DFT results

| Crystal | Space group | Case | Method | Remark | Result | observed |
|---|---|---|---|---|---|---|
| L12 Pd$_3$Sn | Pm$\bar{3}$m, #221 | - | N12-SX | - | calculated HOMO-LUMO gap 0.000 eV | - |
| AgCoF$_4$ | Cmmm, #65 | (010) surface, 7.2 Å film | HSE | not the ground state | largest on-site spin moment 3.266 Bohr magnetons | - |
| ZnIr$_2$Se$_4$ | I4$_1$/amd, #141 | Sb substituting for Se, 1 in 16 | AM05 | doubtful: it includes the strain energy of another functional's geometry | ΔE$_{sub}$ 1.1 eV | - |
| Pb$_3$SnSSe$_3$ | Pmm2, #25 | neutral Pb vacancy (site 1 of 3), 32-atom cell | r²SCAN | - | mean radial displacement of the defect's first coordination shell (positive outward) 0.107 angstrom; greatest distance moved by any host atom 0.347 angstrom | - |
| Ca$_2$LaBiO$_6$ | R$\bar{3}$, #148 | (11$\bar{2}$0) surface, 6.0 Å film | GGA-PBEsol | - | ionization energy 5.6 eV | - |
| Sc$_2$Pd$_2$Ag | P4/mbm, #127 | (100) surface, 7.3 Å film | r²SCAN | - | surface energy 1.5 J m⁻² | - |
| Ca$_3$HfZr$_2$N$_6$ | C2/m, #12 | - | GGA-PBEsol | - | bulk modulus B$_0$ 177 GPa | - |
| Nb$_3$Ir$_4$Zn | P4/mmm, #123 | - | SOGGA | - | electronic density of states near the Fermi level (within about 0.2 eV) 0.811 states/eV per atom | - |
| tetragonal BaTiO3 | P4mm | - | revM06 | - | calculated max. energy gap near E$_F$ 5.354 eV; calculated HOMO-LUMO gap 5.354 eV | band gap = 3.3 eV (n-type) |
| Fe2Pt3 | Fdd2 | - | HSEsol | - | electronic density of states near the Fermi level (within about 0.2 eV) 0.357 states/eV per atom; spin polarization P close to the Fermi level -30.64 %; largest on-site spin moment 3.614 Bohr magnetons | - |
| Ba$_2$CN$_2$Br$_2$ | C2/m, #12 | - | TM | - | calculated max. energy gap near E$_F$ 3.693 eV; calculated HOMO-LUMO gap 3.693 eV | - |
| B$_5$PAs$_2$Sb$_2$ | Imm2, #44 | (010) surface, 3.5 Å film | PET-OMat-S (machine-learned potential) | - | surface energy 0.9 J m⁻² | - |
| ordered In$_{0.8}$Ga$_{0.2}$P$_{0.8}$As$_{0.2}$ | Imm2, #44 | - | r²SCAN | - | calculated band gap 1.0 eV | - |
| CaPtH4 | Immm | (001)-oriented surface, 10.2 Å thick film | r2SCAN+rVV10+SOC | - | surface energy 0.4 J m⁻² | - |
| SnGe4S4Te | R3m | (11-20) surface, 5.8 Å film | HSE | - | ionization energy 4.9 eV | - |
| RhCo | P4/mmm, #123 | (101) surface, 10.5 Å film | PBEsol+SOC | - | WF 5.1 eV | - |
| HfCo$_2$B$_2$ | I4/mmm, #139 | P substituting for B, 1 in 10 | HSE | - | electronic density of states near the Fermi level (within about 0.4 eV) 0.228 states/eV per atom | - |
| MgZr$_2$Ti | P4/mmm, #123 | neutral Zr on the Ti site, 36-atom cell, from the pure elements | r2SCAN+D3(BJ) | doubtful: it includes the strain energy of another functional's geometry | E$_{form}$ 0.1 eV | - |
| Pt2Si | I4/mmm | Mg substituting for Si, 1 in 8 | r2SCAN+SOC | - | ΔE$_{sub}$ 0.5 eV | - |
| CaYCuTe$_3$ | P2$_1$/m, #11 | (010) surface, 4.2 Å film | HSE | - | calculated E$_g$^dir 2.325 eV | - |
| PtSSe | P$\bar{3}$m1, #164 | 2D form, 2 layers | rVV10 | - | energy of cleavage 0.5 J m⁻² | - |
| PtNiZn3 | C2/c | - | HSE | doubtful: it includes the strain energy of another functional's geometry | formation energy per atom -0.4 eV per atom | - |
| Ta$_2$NbNi$_3$Al$_6$ | Cm, #8 | neutral Nb on the Al site (site 1 of 6), 36-atom cell | r²SCAN | - | mean radial displacement of the defect's first coordination shell (positive outward) 0.017 angstrom; greatest distance moved by any host atom 0.126 angstrom | - |
| AgCuAu$_2$Sn$_2$ | C2/m, #12 | Pd substituting for Ag, 1 in 6 | r²SCAN | - | electronic density of states near the Fermi level (within about 0.4 eV) 0.312 states/eV per atom | - |